| compound | symmetry | system | method | remark | result |
|---|---|---|---|---|---|
| tetragonal KTi2CP | #99 | - | PET-OMAD-S (machine-learned potential) | - | energy of formation -0.4 eV per atom |
| Ge3NbO8 | P-4m2 | on the lattice of Hf3NbO8 | PBEsol | - | calculated band gap 0.0 eV |
| cubic lead zirconate | - | - | PBEsol | without LO-TO splitting | top optical phonon 552 cm⁻¹ |
| monoclinic Sc3CoBC3 | #8 | - | PET-OMat-S (machine-learned potential) | - | energy of formation -0.5 eV per atom |
| tetragonal KMn4Sn2 | #140 | - | PBE | - | net moment 0.0 μB per atom |
| Hg3Al2S6 | R3 | - | LDA | doubtful: it includes the strain energy of another functional's geometry | energy of formation -0.7 eV per atom |
| beta′-AgZn | Pm-3m | +1.5% uniaxial strain along [110] | PBEsol | doubtful: the k-mesh, or the interpolation on it, may be too coarse | energy relative to the unstrained cell -1.542 meV/atom; uniaxial stress, positive in tension 0.000 GPa |
| hexagonal ordered In0.5Ga0.5Te | #187 | - | PBE+D3(BJ) | - | lowest optical phonon at the zone centre (negative if imaginary) 20.07 cm⁻¹ |
| orthorhombic AlB3N2As2 | #25 | cell parameters taken from AlB3N2P2 | LDA | doubtful: this method may have relaxed the cell to another structure than the given one | density of states within about 0.2 eV of the Fermi level 0.269 states/eV per atom |
| orthorhombic InAl6Sb5As2 | #44 | - | PET-MAD-S 1.6 (machine-learned potential) | - | energy of formation -0.3 eV per atom |
| orthorhombic Co3Au3Sn2 | #38 | -3% uniaxial deformation along [100] | PBEsol | doubtful | lattice constant a 3.956 Å; lattice constant b 5.672 Å; lattice constant c 11.60 Å |
| orthorhombic In2Al2P3Sb | #38 | Ima2 ordering | HSE06@PBE | - | calculated band gap 1.2 eV |
| As2Sb2STe5 | - | isolated sheet | PBE | - | mean distance to the nearest neighbour 2.817 Å; height between the outermost atoms 7.361 Å; lattice constant a 4.139 Å; lattice constant b 7.152 Å; mean distance from the As site to its 6 nearest neighbours 2.920 Å |
| tetragonal SrInSi2 | #123 | 0.5 GPa | MS2 | doubtful | mean Fermi velocity 7.506 10⁵ m/s |
| trigonal Mo3WS5Se3 | #156 | (0001)-plane biaxial strain: +1.6% | HSE06@PBE | - | calculated smallest direct gap 1.812 eV |
| ZrRuSi | P-62m | +6.75% shear strain between [1-100] and [11-20] | PBEsol | - | mean distance to the nearest neighbour 2.542 Å; shortest distance from Zr to its first shell of neighbours 2.687 Å; longest distance from Zr to its first shell of neighbours 3.104 Å |